Computed values

1. CoZnO3 [R-3, rhombohedral], uniaxial strain ∥ [0001]: -0.5%: DFT-PBEsol ⟨ε⊥⟩ 0.138 %